First-principles data

When BaSrCa4O6 (space group C2/m, #12) is calculated with WC (remark: doubtful: it includes the strain energy of another functional's geometry), the energy of mixing from SrCa2O3 and BaCa2O3 in the P-3m1 structure is 8.140 meV/atom.